Relaxed structures from a DFT study of these cases:
- an O vacancy with added NH near the interface of amorphous SiO2 on amorphous InGaZnO4
- an O vacancy near the interface of amorphous SiO2 on amorphous InGaZnO4

They can include metastable forms and reference structures, such as a clean host or a free molecule. Learned potentials proposed many of the starting structures, and made any amorphous part.

A periodic cell (Ga20HIn20NO149Si35Zn20), relaxed in r2SCAN:
246
Lattice="11 0 0 0 11 0 0 0 26.3236" pbc="T T T"
O 6.87 4.552 0.006
Si 9.32 10.096 0.104
O 4.734 10.297 0.107
O 7.625 9.976 0.167
O 6.708 1.898 0.399
O 9.751 0.566 0.467
O 1.551 7.474 0.534
Zn 8.825 2.163 0.637
O 4.633 3.763 0.581
Zn 0.451 5.785 0.601
Ga 6.282 0.162 0.738
O 2.155 2.506 0.745
O 2.077 10.427 0.827
In 5.412 5.806 0.952
O 9.548 6.029 1.016
O 6.655 7.477 1.168
O 10.008 9.044 1.162
In 8.65 7.586 1.923
Ga 0.928 8.741 1.907
Zn 3.006 3.885 1.989
In 1.895 1.011 2.218
O 9.047 3.241 2.213
O 1.068 4.739 2.209
O 6.075 10.796 2.504
O 4.313 5.412 2.697
Zn 4.629 9.391 2.699
O 2.713 8.468 2.841
Ga 10.693 3.624 2.889
O 10.959 7.497 3.098
O 6.016 2.852 3.177
O 0.742 10.262 3.157
O 3.519 10.939 3.331
O 0.461 2.032 3.359
O 3.157 2.548 3.457
Zn 7.874 2.499 3.519
O 8.177 8.561 3.695
Ga 5.571 4.519 3.801
Zn 3.672 7.005 3.752
O 7.032 5.64 3.926
Zn 0.811 5.926 3.904
Zn 7.415 10.3 3.888
In 5.046 1.214 4.016
O 5.146 8.23 4.248
Ga 2.257 9.849 4.166
O 8.571 0.83 4.262
O 10.37 4.553 4.519
In 10.658 0.614 4.686
In 9.971 8.184 4.82
O 2.427 6.148 4.941
Zn 6.837 7.415 4.877
Ga 2.582 2.225 5.188
O 6.16 10.894 5.293
O 1.78 0.575 5.415
In 8.406 4.964 5.409
O 4.786 4.596 5.465
O 7.31 3.16 5.586
O 2.687 9.013 5.716
O 10.637 9.834 5.783
O 4.286 1.905 5.939
O 8.596 6.983 5.885
Zn 5.028 9.318 5.968
O 0.202 6.997 6.134
O 10.12 1.892 6.315
O 1.891 3.569 6.295
Zn 10.894 3.683 6.336
Ga 3.176 4.997 6.29
In 7.937 1.25 6.382
Ga 1.905 7.538 6.523
Ga 5.655 3.516 6.752
O 6.215 7.939 6.923
O 9.464 4.776 7.305
In 2.051 10.501 7.265
O 8.224 10.48 7.414
O 3.02 6.395 7.454
O 6.18 1.849 7.65
Ga 10.033 6.62 7.555
O 4.271 10.162 7.584
Ga 4.563 0.977 7.68
O 6.629 4.92 7.656
Zn 10.088 9.826 7.663
Ga 7.543 8.825 7.832
O 4.035 3.922 7.913
O 1.583 8.624 8.181
O 2.808 1.279 8.267
Zn 10.403 1.679 8.318
O 9.23 8.125 8.319
O 0.372 0.027 8.438
Zn 5.686 6.617 8.368
O 8.525 2.205 8.501
Ga 2.421 3.062 8.458
Ga 7.995 4.03 8.601
O 0.582 3.263 8.75
O 0.37 6.141 8.828
In 2.296 6.956 9.413
Ga 6.883 1.466 9.496
O 4.358 7.638 9.479
O 6.857 9.114 9.537
O 5.111 0.703 9.716
Ga 10.795 4.646 9.727
Zn 4.863 4.12 9.849
In 4.791 9.607 9.754
O 6.658 3.322 9.93
O 8.953 4.921 9.938
Zn 0.962 9.644 9.958
O 3.143 3.075 10.259
O 6.295 6.151 10.399
O 3.516 5.576 10.586
O 2.865 10.107 10.712
O 10.274 10.283 10.701
In 8.41 9.439 10.843
In 3.149 1.13 10.872
O 7.777 0.731 10.98
O 1.393 8.017 11.097
Ga 7.932 5.891 11.201
Ga 4.793 6.766 11.317
O 9.828 2.626 11.379
O 0.589 4.977 11.357
Ga 10.476 0.901 11.587
Zn 2.457 4.285 11.603
O 8.98 7.337 11.633
O 1.232 1.41 11.803
In 7.789 2.823 11.808
O 4.774 8.544 12.022
O 5.724 2.558 12.313
In 0.175 6.9 12.369
O 7.551 4.761 12.602
Zn 10.8 3.781 12.695
In 2.705 8.979 12.697
O 7.545 9.428 12.739
O 3.611 1.116 12.962
O 4.574 5.846 13.095
O 9.92 0.097 13.24
Zn 7.873 0.293 13.261
O 2.18 7.002 13.445
Si 5.102 1.572 13.482
O 2.445 4.321 13.487
Ga 5.748 9.245 13.525
O 5.928 0.161 13.588
O 10.207 5.529 13.629
Zn 8.495 7.915 13.569
O 10.399 8.441 13.638
O 1.331 10.244 13.797
In 1.734 1.444 13.913
O 8.253 2.117 13.888
In 5.89 4.27 13.889
Si 3.111 5.737 13.916
Si 10.748 9.951 14.072
N 10.989 2.715 14.295
O 6.628 7.86 14.475
O 4.037 9.279 14.489
O 5.13 2.539 14.749
Si 9.392 2.553 14.965
H 0.512 3.284 14.966
Si 9.701 5.464 15.161
O 8.63 6.689 15.389
O 8.992 4.049 15.482
O 6.324 5.353 15.52
O 3.43 5.755 15.51
Si 6.976 6.777 15.646
O 10.242 10.12 15.608
O 2.257 1.904 15.813
O 10.978 5.628 16.131
Si 4.025 9.684 16.081
O 9.501 1.579 16.249
O 5.315 10.633 16.273
O 2.7 10.45 16.587
O 7.819 10.676 16.612
Si 9.396 0.019 16.654
O 4.372 3.761 17.029
Si 3.576 5.146 17.007
Si 2.482 0.999 17.096
O 6.666 7.376 17.113
O 4.242 8.423 17.05
Si 6.432 0.193 17.28
O 6.287 1.803 17.389
O 2.067 4.944 17.598
Si 0.543 5.479 17.628
Si 4.936 2.552 17.915
Si 5.25 7.489 17.899
O 3.767 1.435 18.002
O 4.428 6.108 18.01
O 1.221 1.077 18.107
O 9.967 10.747 18.134
O 0.507 6.965 18.279
O 10.587 4.492 18.493
O 6.3 10.589 18.78
Si 10.94 0.719 18.992
O 10.047 2.031 19.326
O 5.673 8.096 19.35
O 5.318 3.121 19.394
O 2.532 8.061 19.63
Si 1.071 7.359 19.728
Si 10.335 3.543 19.78
Si 5.763 9.619 19.939
O 0.4 0.009 20.36
O 3.11 4.089 20.431
O 4.235 9.937 20.392
O 0.078 8.393 20.477
O 1.226 6.014 20.602
O 0.657 3.48 20.702
Si 4.688 3.87 20.658
O 9.112 4.102 20.711
O 5.301 5.356 20.889
Si 3.256 8.766 20.907
Si 1.743 4.579 21.109
Si 0.56 9.716 21.297
O 6.637 9.781 21.284
O 4.005 7.606 21.769
O 2.093 9.476 21.776
O 4.928 3.007 22.007
Si 5.01 6.386 22.099
Si 8.801 3.958 22.292
O 7.509 3.029 22.538
O 6.457 6.979 22.468
O 10.713 9.918 22.634
O 1.912 4.711 22.705
Si 6.662 10.365 22.813
O 6 0.84 22.9
O 8.88 8.052 22.866
Si 6.066 2.439 22.997
O 10.131 3.411 23.03
O 8.521 5.409 23.028
Si 7.844 6.884 23.245
O 8.236 10.604 23.151
O 4.377 5.53 23.352
Si 9.383 9.509 23.408
Si 2.918 5.042 23.91
O 5.988 9.37 23.873
O 5.747 2.914 24.519
Si 10.553 3.428 24.6
O 2.367 6.332 24.741
O 0.722 2.339 24.844
O 2.956 3.678 24.8
O 7.584 6.929 24.857
O 9.719 9.472 24.982
O 2.978 0.91 25.149
O 2.83 9.075 25.098
O 10.896 4.921 25.188
Si 2.233 2.357 25.45
O 9.121 3.166 25.357
In 8.701 5.266 25.659
Si 2.752 7.562 25.726
In 6.177 8.45 25.661
Si 3.14 10.464 25.921
Si 5.931 3.22 26.095
O 4.306 7.274 26.21

A periodic cell (Ga20HIn20NO149Si35Zn20, charge +1, net moment 1 μB), relaxed in r2SCAN:
246
Lattice="11 0 0 0 11 0 0 0 26.3236" pbc="T T T"
O 6.868 4.557 -0.002
O 7.644 9.984 0.144
Si 9.342 10.113 0.079
O 4.724 10.293 0.138
O 6.715 1.901 0.409
O 9.768 0.572 0.496
O 1.562 7.47 0.533
Zn 8.83 2.164 0.624
O 4.637 3.762 0.593
Zn 0.46 5.787 0.585
Ga 6.292 0.159 0.728
O 2.14 2.503 0.744
O 2.058 10.413 0.826
In 5.42 5.813 0.949
O 9.56 6.02 1.027
O 10.026 9.038 1.119
O 6.672 7.482 1.159
In 8.669 7.599 1.907
Ga 0.931 8.76 1.878
Zn 3.012 3.886 1.97
In 1.877 1.012 2.209
O 9.063 3.239 2.207
O 1.076 4.744 2.203
O 6.075 10.806 2.499
O 4.315 5.426 2.692
Zn 4.614 9.408 2.662
O 2.71 8.479 2.832
Ga 10.703 3.631 2.885
O 10.957 7.518 3.088
O 6.025 2.863 3.183
O 0.73 10.274 3.156
O 3.506 10.951 3.325
O 0.486 2.054 3.396
O 3.171 2.562 3.449
Zn 7.876 2.491 3.489
Zn 3.674 7.018 3.737
O 8.18 8.568 3.686
Ga 5.566 4.53 3.793
O 7.028 5.65 3.921
Zn 0.813 5.943 3.87
Zn 7.406 10.303 3.876
In 5.036 1.226 3.998
O 5.143 8.254 4.232
Ga 2.25 9.85 4.153
O 8.565 0.835 4.255
O 10.372 4.565 4.515
In 10.648 0.619 4.686
In 9.97 8.193 4.812
O 2.417 6.166 4.931
Zn 6.833 7.429 4.853
Ga 2.56 2.233 5.16
O 6.158 10.918 5.292
O 1.769 0.584 5.422
In 8.41 4.97 5.382
O 4.781 4.612 5.457
O 7.298 3.176 5.609
O 2.674 9.021 5.711
O 10.626 9.841 5.792
O 4.266 1.916 5.931
O 8.591 6.99 5.889
Zn 5.018 9.331 5.946
O 0.189 7.005 6.135
O 10.092 1.895 6.319
O 1.881 3.57 6.296
Zn 10.874 3.684 6.323
Ga 3.164 5.005 6.267
In 7.904 1.246 6.364
Ga 1.897 7.538 6.502
Ga 5.646 3.522 6.735
O 6.199 7.951 6.913
O 9.435 4.777 7.303
In 2.026 10.502 7.254
O 3.011 6.397 7.443
O 8.205 10.492 7.425
Ga 10.003 6.629 7.54
Ga 4.544 0.989 7.645
O 4.259 10.173 7.572
O 6.159 1.858 7.659
O 6.586 4.915 7.694
Zn 10.065 9.834 7.664
Ga 7.524 8.834 7.824
O 4.016 3.925 7.895
O 1.57 8.626 8.177
O 2.795 1.277 8.286
Zn 10.376 1.677 8.307
Zn 5.654 6.624 8.331
O 9.205 8.13 8.335
O 0.357 0.03 8.449
Ga 2.396 3.073 8.415
O 8.497 2.201 8.531
Ga 7.977 4.026 8.589
O 0.562 3.26 8.735
O 0.341 6.151 8.826
In 2.274 6.955 9.392
Ga 6.859 1.467 9.502
O 4.344 7.644 9.466
O 6.836 9.125 9.534
O 5.097 0.705 9.735
Ga 10.782 4.645 9.708
In 4.769 9.617 9.719
Zn 4.84 4.134 9.787
O 8.938 4.898 9.94
Zn 0.932 9.62 9.938
O 6.623 3.315 9.972
O 3.121 3.084 10.235
O 6.286 6.166 10.397
O 3.501 5.582 10.568
O 2.842 10.082 10.692
O 10.235 10.254 10.689
In 3.064 1.114 10.754
In 8.396 9.371 10.835
O 7.743 0.759 11.031
O 1.38 8.005 11.099
Ga 7.925 5.9 11.165
O 0.581 4.968 11.344
Ga 4.771 6.785 11.274
O 9.838 2.619 11.367
Ga 10.443 0.876 11.556
Zn 2.451 4.287 11.578
O 8.977 7.33 11.63
O 1.202 1.369 11.774
In 7.818 2.848 11.788
O 4.743 8.531 12.029
In 0.163 6.887 12.357
O 5.762 2.636 12.485
O 7.588 4.782 12.588
Zn 10.828 3.774 12.696
In 2.681 8.964 12.682
O 7.506 9.402 12.741
O 3.581 1.125 12.868
O 4.539 5.842 13.08
O 9.889 0.087 13.225
Zn 7.843 0.291 13.178
Si 5.044 1.514 13.429
O 2.437 4.284 13.472
O 2.157 6.982 13.461
Ga 5.729 9.196 13.527
O 5.893 0.154 13.592
O 10.251 5.492 13.627
Zn 8.48 7.896 13.574
O 10.38 8.43 13.625
In 5.893 4.351 13.794
O 1.308 10.237 13.799
In 1.709 1.424 13.877
O 8.161 2.108 13.913
Si 3.081 5.712 13.916
N 10.882 2.523 14.148
Si 10.719 9.94 14.063
O 6.603 7.787 14.469
O 4.026 9.274 14.491
O 4.906 2.495 14.753
Si 9.341 2.499 14.963
Si 9.747 5.44 15.158
H 4.07 2.429 15.29
O 8.63 6.633 15.357
O 9.072 4.011 15.481
O 6.345 5.26 15.504
O 3.444 5.689 15.503
Si 6.981 6.705 15.637
O 10.208 10.1 15.595
O 2.539 1.832 15.717
O 10.999 5.654 16.136
Si 4.025 9.65 16.091
O 9.463 1.549 16.254
O 5.288 10.639 16.284
O 2.695 10.399 16.629
O 7.794 10.645 16.637
Si 9.372 10.986 16.66
O 4.358 3.708 17.038
Si 3.572 5.116 17.02
O 4.278 8.378 17.031
Si 2.521 0.966 17.079
O 6.678 7.287 17.108
Si 6.413 0.173 17.303
O 6.255 1.789 17.399
O 2.067 4.916 17.603
Si 0.546 5.47 17.636
O 1.162 1.142 17.927
Si 5.269 7.447 17.904
Si 4.926 2.534 17.987
O 4.439 6.068 18.01
O 3.746 1.418 18.055
O 9.976 10.728 18.127
O 0.523 6.953 18.286
O 10.586 4.48 18.487
O 6.274 10.581 18.798
Si 10.97 0.727 18.931
O 10.072 2.017 19.314
O 5.691 8.077 19.34
O 5.316 3.13 19.434
Si 1.06 7.355 19.742
O 2.537 8.024 19.656
Si 10.343 3.531 19.779
Si 5.753 9.594 19.955
O 0.544 0.011 20.252
O 3.112 4.142 20.424
O 0.07 8.42 20.449
O 4.224 9.907 20.394
O 1.176 6.017 20.635
O 0.67 3.474 20.695
Si 4.679 3.898 20.693
O 9.11 4.077 20.698
O 5.324 5.369 20.916
Si 3.247 8.744 20.933
Si 1.735 4.589 21.12
Si 0.573 9.746 21.251
O 6.625 9.763 21.296
O 4.011 7.602 21.8
O 2.078 9.457 21.791
O 4.895 3.025 22.034
Si 5.028 6.393 22.134
Si 8.794 3.963 22.282
O 7.486 3.057 22.537
O 6.468 7.002 22.499
O 10.664 10.019 22.533
O 1.925 4.7 22.712
Si 6.638 10.374 22.818
O 5.978 0.851 22.87
O 8.901 8.085 22.857
Si 6.052 2.448 23.002
O 10.122 3.409 23.02
O 8.542 5.43 22.992
Si 7.879 6.903 23.238
O 8.207 10.625 23.16
O 4.392 5.526 23.376
Si 9.388 9.559 23.374
Si 2.928 5.035 23.921
O 5.956 9.397 23.888
O 5.741 2.897 24.531
Si 10.551 3.428 24.588
O 2.371 6.325 24.745
O 0.719 2.339 24.832
O 2.96 3.671 24.811
O 7.633 6.944 24.854
O 9.767 9.543 24.941
O 2.834 9.071 25.098
O 2.973 0.903 25.158
O 10.895 4.92 25.18
O 9.118 3.168 25.347
Si 2.226 2.351 25.448
In 8.709 5.266 25.667
Si 2.762 7.558 25.724
In 6.196 8.445 25.65
Si 3.136 10.457 25.927
Si 5.932 3.219 26.102
O 4.318 7.275 26.204

A periodic cell (Ga20HIn20NO149Si35Zn20, charge +1, net moment 1 μB), relaxed in r2SCAN:
246
Lattice="11 0 0 0 11 0 0 0 26.3236" pbc="T T T"
O 6.874 4.561 0.004
Si 9.325 10.113 0.103
O 7.629 9.99 0.169
O 4.719 10.299 0.16
O 6.711 1.911 0.409
O 9.756 0.578 0.49
O 1.563 7.479 0.539
Zn 8.829 2.175 0.64
O 4.638 3.776 0.594
Zn 0.463 5.796 0.593
Ga 6.287 0.174 0.739
O 2.152 2.516 0.756
O 2.051 10.423 0.834
In 5.427 5.82 0.948
O 9.562 6.034 1.03
O 6.678 7.487 1.176
O 10.018 9.056 1.157
In 8.672 7.6 1.935
Ga 0.935 8.775 1.887
Zn 3.027 3.898 1.98
In 1.885 1.027 2.218
O 9.075 3.249 2.221
O 1.085 4.758 2.216
O 6.089 10.828 2.513
O 4.338 5.439 2.703
Zn 4.623 9.426 2.659
O 2.709 8.493 2.839
Ga 10.711 3.648 2.902
O 10.962 7.529 3.102
O 6.046 2.889 3.194
O 0.74 10.293 3.168
O 3.516 10.968 3.322
O 0.502 2.075 3.412
Zn 7.896 2.51 3.517
O 3.19 2.579 3.461
Zn 3.685 7.034 3.734
O 8.191 8.573 3.722
Ga 5.592 4.555 3.808
Zn 0.829 5.958 3.877
Zn 7.416 10.316 3.894
In 5.05 1.245 3.996
O 7.054 5.678 3.963
O 5.151 8.271 4.221
Ga 2.264 9.867 4.161
O 8.586 0.843 4.27
O 10.375 4.59 4.531
In 10.671 0.629 4.698
In 9.992 8.211 4.831
O 2.434 6.182 4.936
Zn 6.837 7.452 4.875
Ga 2.588 2.25 5.174
O 6.158 10.934 5.296
O 1.8 0.601 5.43
In 8.417 5.002 5.437
O 4.801 4.631 5.47
O 7.324 3.19 5.614
O 2.715 9.039 5.715
O 10.707 9.844 5.801
O 4.3 1.94 5.941
Zn 5.017 9.346 5.938
O 8.628 7.026 5.961
O 0.216 7.025 6.154
O 10.125 1.914 6.324
O 1.903 3.585 6.309
Zn 10.898 3.706 6.317
Ga 3.182 5.02 6.274
In 7.932 1.267 6.375
Ga 1.926 7.559 6.504
Ga 5.663 3.529 6.742
O 6.213 7.955 6.893
O 9.472 4.794 7.339
In 2.059 10.52 7.262
O 8.267 10.462 7.319
O 3.029 6.41 7.447
Ga 4.583 0.993 7.649
Ga 10.027 6.662 7.559
O 4.293 10.179 7.585
O 6.193 1.869 7.673
O 6.631 4.934 7.673
Zn 10.112 9.846 7.662
Ga 7.55 8.843 7.783
O 4.045 3.936 7.911
O 1.601 8.647 8.181
O 2.838 1.284 8.289
Zn 10.415 1.694 8.306
Zn 5.683 6.623 8.327
Ga 2.429 3.071 8.433
O 9.225 8.16 8.406
O 0.387 0.047 8.463
O 8.534 2.205 8.53
Ga 8.002 4.033 8.601
O 0.596 3.27 8.765
O 0.361 6.184 8.847
In 2.313 6.98 9.394
Ga 6.894 1.493 9.531
O 4.389 7.64 9.459
O 6.886 9.188 9.49
Ga 10.806 4.67 9.703
In 4.816 9.611 9.726
O 5.149 0.705 9.754
Zn 4.869 4.116 9.807
O 6.663 3.349 9.956
O 8.966 4.852 9.987
Zn 0.989 9.652 9.951
O 3.152 3.074 10.252
O 6.341 6.199 10.412
O 3.535 5.581 10.552
In 8.512 9.217 10.739
O 2.887 10.094 10.696
O 10.287 10.246 10.722
In 3.167 1.119 10.819
O 7.864 0.848 11.025
O 1.41 8.012 11.098
Ga 7.941 5.85 11.218
O 0.599 4.974 11.346
Ga 4.808 6.757 11.295
Ga 10.472 0.861 11.61
O 9.908 2.636 11.553
Zn 2.492 4.3 11.566
O 9.05 7.261 11.635
O 1.247 1.36 11.809
In 7.827 2.874 11.838
O 4.77 8.509 12.015
O 5.75 2.569 12.353
In 0.195 6.888 12.369
O 7.546 9.375 12.603
Zn 10.951 3.801 12.745
O 7.55 4.781 12.656
In 2.721 8.961 12.679
O 3.647 1.062 12.919
Zn 7.887 0.261 13.082
O 4.513 5.771 13.078
O 9.932 0.079 13.273
Si 5.123 1.53 13.471
O 2.321 4.314 13.458
O 2.158 6.994 13.454
Ga 5.769 9.227 13.479
O 5.971 0.133 13.554
Zn 8.494 7.928 13.551
O 10.394 8.411 13.642
O 10.282 5.444 13.658
O 1.334 10.203 13.807
In 1.786 1.361 13.868
O 8.225 2.074 13.898
In 5.849 4.242 13.901
Si 3.059 5.708 13.911
Si 10.748 9.916 14.094
N 10.986 2.671 14.341
O 6.661 7.861 14.443
O 4.06 9.277 14.459
O 5.067 2.49 14.748
Si 9.333 2.508 14.981
H 0.51 3.212 15.04
Si 9.707 5.423 15.179
O 8.635 6.648 15.354
O 8.979 4.012 15.483
O 6.304 5.354 15.5
O 3.389 5.707 15.495
Si 6.979 6.768 15.62
O 10.245 10.07 15.629
O 2.199 1.93 15.771
Si 4.04 9.691 16.049
O 9.531 1.535 16.245
O 10.971 5.583 16.156
O 5.324 10.643 16.253
O 2.703 10.478 16.505
O 7.818 10.667 16.633
Si 9.398 10.973 16.673
O 4.383 3.768 17.015
Si 3.567 5.143 17.009
O 4.236 8.439 17.033
Si 2.461 0.999 17.064
O 6.661 7.384 17.076
Si 6.426 0.194 17.283
O 6.281 1.806 17.38
O 2.067 4.927 17.615
Si 0.539 5.454 17.657
O 3.743 1.453 17.945
Si 4.933 2.558 17.908
Si 5.249 7.501 17.877
O 4.424 6.122 17.981
O 1.193 1.066 18.053
O 9.969 10.716 18.152
O 0.491 6.945 18.29
O 10.588 4.457 18.509
O 6.267 10.602 18.781
Si 10.946 0.698 18.995
O 10.055 2.004 19.339
O 5.679 8.101 19.324
O 5.291 3.107 19.393
O 2.517 8.032 19.638
Si 1.05 7.344 19.743
Si 10.339 3.516 19.804
Si 5.745 9.618 19.939
O 0.461 10.993 20.34
O 3.108 4.11 20.437
O 4.211 9.917 20.379
O 0.063 8.39 20.481
O 1.189 5.996 20.616
O 0.666 3.455 20.718
Si 4.682 3.869 20.665
O 9.111 4.077 20.721
O 5.319 5.346 20.889
Si 3.247 8.74 20.911
Si 1.736 4.572 21.126
Si 0.565 9.707 21.3
O 6.612 9.78 21.287
O 4.016 7.59 21.762
O 2.088 9.438 21.794
O 4.92 3.003 22.01
Si 5.024 6.375 22.102
Si 8.799 3.953 22.305
O 6.464 6.979 22.474
O 7.501 3.034 22.554
O 10.699 9.946 22.616
O 1.912 4.708 22.719
Si 6.646 10.367 22.817
O 5.987 0.841 22.904
O 8.888 8.059 22.87
Si 6.058 2.44 23.006
O 10.131 3.407 23.039
O 8.531 5.412 23.026
O 8.221 10.606 23.145
Si 7.856 6.886 23.245
O 4.385 5.52 23.352
Si 9.38 9.524 23.403
Si 2.927 5.04 23.918
O 5.975 9.378 23.885
O 5.735 2.912 24.528
Si 10.557 3.433 24.606
O 2.962 3.678 24.812
O 2.384 6.332 24.75
O 0.723 2.342 24.854
O 7.598 6.934 24.859
O 9.724 9.502 24.977
O 2.837 9.079 25.108
O 2.98 0.911 25.172
O 10.903 4.927 25.192
O 9.124 3.178 25.365
Si 2.234 2.36 25.459
In 8.711 5.277 25.669
Si 2.765 7.565 25.731
In 6.199 8.452 25.663
Si 3.134 10.464 25.939
Si 5.932 3.229 26.1
O 4.321 7.286 26.217

A periodic cell (Ga20HIn20NO149Si35Zn20, charge +1, net moment 1 μB), relaxed in r2SCAN:
246
Lattice="11 0 0 0 11 0 0 0 26.3236" pbc="T T T"
O 6.873 4.538 0.011
Si 9.343 10.096 0.089
O 7.645 9.967 0.159
O 4.719 10.274 0.165
O 6.713 1.885 0.412
O 9.769 0.555 0.507
O 1.567 7.449 0.549
Zn 8.83 2.148 0.629
O 4.638 3.748 0.6
Zn 0.462 5.77 0.597
Ga 6.292 0.142 0.739
O 2.142 2.486 0.757
O 2.052 10.393 0.839
In 5.427 5.795 0.963
O 9.562 6.004 1.04
O 10.03 9.023 1.131
O 6.68 7.463 1.174
In 8.677 7.584 1.924
Ga 0.933 8.748 1.889
Zn 3.018 3.869 1.978
In 1.872 0.995 2.221
O 9.072 3.219 2.217
O 1.079 4.727 2.22
O 6.079 10.798 2.513
O 4.319 5.411 2.706
Zn 4.612 9.398 2.668
O 2.706 8.465 2.848
Ga 10.707 3.614 2.903
O 10.955 7.504 3.104
O 6.032 2.854 3.202
O 0.729 10.264 3.171
O 3.504 10.937 3.336
O 0.495 2.043 3.424
O 3.178 2.549 3.46
Zn 7.88 2.47 3.492
Zn 3.675 7.005 3.748
O 8.184 8.557 3.704
Ga 5.568 4.52 3.812
O 7.031 5.639 3.938
Zn 0.816 5.929 3.88
Zn 7.404 10.291 3.895
In 5.033 1.215 4.005
O 5.145 8.243 4.238
Ga 2.249 9.837 4.17
O 8.567 0.822 4.272
O 10.371 4.55 4.533
In 10.649 0.604 4.71
In 9.972 8.177 4.832
O 2.417 6.158 4.946
Zn 6.833 7.419 4.864
Ga 2.558 2.223 5.168
O 6.151 10.911 5.306
O 1.777 0.572 5.437
In 8.413 4.959 5.395
O 4.782 4.61 5.476
O 7.291 3.17 5.639
O 2.686 9.008 5.727
O 10.667 9.817 5.804
O 4.271 1.913 5.941
O 8.589 6.981 5.913
Zn 5.01 9.317 5.956
O 0.187 6.986 6.158
O 10.084 1.882 6.34
O 1.876 3.558 6.303
Zn 10.871 3.67 6.347
Ga 3.159 4.993 6.282
In 7.896 1.238 6.38
Ga 1.896 7.526 6.515
Ga 5.64 3.509 6.751
O 6.197 7.939 6.922
O 9.422 4.765 7.325
In 2.029 10.487 7.269
O 8.235 10.458 7.371
O 3.005 6.383 7.46
Ga 4.541 0.978 7.646
Ga 10.005 6.614 7.567
O 4.266 10.163 7.591
O 6.153 1.845 7.692
O 6.569 4.894 7.735
Zn 10.083 9.81 7.671
Ga 7.527 8.828 7.818
O 4.004 3.907 7.905
O 1.565 8.612 8.189
O 2.799 1.261 8.298
Zn 10.365 1.658 8.328
Zn 5.657 6.62 8.347
Ga 2.388 3.052 8.43
O 9.2 8.116 8.367
O 0.36 0.02 8.46
O 8.486 2.19 8.562
Ga 7.979 4.016 8.604
O 0.554 3.245 8.742
O 0.334 6.128 8.853
In 2.274 6.942 9.408
Ga 6.841 1.471 9.546
O 4.345 7.64 9.476
O 6.851 9.172 9.523
Ga 10.788 4.618 9.743
In 4.777 9.61 9.739
O 5.092 0.698 9.781
Zn 4.828 4.125 9.786
O 6.603 3.313 10.024
O 8.938 4.857 9.975
Zn 0.938 9.613 9.957
O 3.112 3.068 10.25
O 6.318 6.209 10.4
O 3.528 5.568 10.573
O 2.844 10.07 10.704
O 10.231 10.253 10.685
In 3.083 1.101 10.786
In 8.429 9.301 10.82
O 7.747 0.807 11.072
O 1.383 7.991 11.108
Ga 7.936 5.895 11.177
Ga 4.789 6.783 11.281
O 9.898 2.619 11.396
O 0.6 4.956 11.365
Ga 10.456 0.86 11.578
Zn 2.473 4.282 11.594
O 9.005 7.31 11.635
O 1.222 1.332 11.803
In 7.877 2.865 11.809
O 4.763 8.533 12.031
In 0.186 6.864 12.385
O 5.748 2.624 12.507
O 7.577 4.785 12.602
Zn 10.88 3.751 12.737
In 2.7 8.956 12.69
O 7.52 9.389 12.711
O 3.604 1.075 12.907
O 4.564 5.858 13.088
O 9.921 0.063 13.238
Zn 7.875 0.278 13.163
Si 5.057 1.47 13.476
O 2.447 4.309 13.479
O 2.174 6.989 13.469
Ga 5.748 9.189 13.536
O 5.931 0.131 13.627
O 10.225 5.486 13.64
Zn 8.495 7.901 13.585
O 10.389 8.404 13.641
O 1.322 10.193 13.819
In 1.707 1.363 13.892
O 8.266 2.099 13.865
In 5.928 4.397 13.85
Si 3.105 5.723 13.923
Si 10.732 9.912 14.081
N 0.014 2.661 14.34
O 6.653 7.822 14.5
O 4.042 9.252 14.498
O 5.093 2.582 14.678
Si 9.389 2.511 14.968
H 0.529 3.225 15.021
Si 9.725 5.423 15.176
O 8.658 6.65 15.413
O 9 4.011 15.478
O 3.462 5.71 15.507
O 6.347 5.324 15.555
O 10.213 10.078 15.608
O 2.481 1.799 15.719
Si 7.014 6.751 15.687
O 0.009 5.565 16.134
Si 4.028 9.627 16.101
O 9.457 1.531 16.244
O 5.296 10.609 16.29
O 2.702 10.373 16.639
O 7.801 10.617 16.651
Si 9.374 10.973 16.666
O 4.398 3.699 16.994
Si 3.603 5.097 17.006
O 4.274 8.353 17.042
Si 2.52 0.948 17.073
O 6.699 7.336 17.152
Si 6.417 0.148 17.31
O 6.266 1.763 17.389
O 2.096 4.884 17.59
Si 0.572 5.428 17.637
Si 4.931 2.518 17.95
Si 5.269 7.438 17.925
O 1.177 1.115 17.956
O 3.752 1.409 18.038
O 4.464 6.043 18.012
O 9.979 10.715 18.132
O 0.54 6.917 18.273
O 10.617 4.442 18.499
O 6.266 10.56 18.808
Si 10.976 0.701 18.945
O 10.078 1.99 19.334
O 5.309 3.12 19.405
O 5.668 8.061 19.371
Si 1.064 7.326 19.735
O 2.539 7.999 19.657
Si 10.358 3.503 19.795
Si 5.742 9.583 19.972
O 0.539 10.979 20.266
O 3.119 4.126 20.434
O 0.068 8.387 20.439
O 4.213 9.893 20.418
O 1.176 5.989 20.63
O 0.681 3.444 20.717
Si 4.689 3.876 20.677
O 9.124 4.06 20.708
O 5.334 5.346 20.916
Si 3.244 8.715 20.94
Si 1.742 4.568 21.129
Si 0.567 9.708 21.255
O 6.618 9.752 21.311
O 4.007 7.571 21.806
O 2.068 9.412 21.802
O 4.913 2.999 22.017
Si 5.029 6.366 22.135
Si 8.802 3.944 22.291
O 7.498 3.031 22.544
O 6.465 6.981 22.508
O 10.66 9.982 22.538
O 1.926 4.691 22.722
Si 6.637 10.357 22.834
O 5.98 0.834 22.894
O 8.896 8.061 22.87
Si 6.058 2.432 23.004
O 10.13 3.393 23.032
O 8.541 5.408 23.003
Si 7.875 6.879 23.248
O 8.206 10.603 23.174
O 4.397 5.497 23.379
Si 9.385 9.534 23.386
Si 2.933 5.014 23.929
O 5.954 9.38 23.906
O 5.743 2.893 24.532
Si 10.554 3.411 24.6
O 0.719 2.318 24.849
O 2.961 3.648 24.817
O 2.383 6.302 24.762
O 7.629 6.921 24.865
O 9.767 9.522 24.953
O 2.837 9.05 25.115
O 2.973 0.882 25.175
O 10.899 4.903 25.194
O 9.12 3.153 25.357
Si 2.227 2.331 25.46
In 8.712 5.251 25.679
Si 2.768 7.537 25.739
In 6.201 8.424 25.663
Si 3.135 10.436 25.943
Si 5.933 3.205 26.105
O 4.324 7.258 26.223
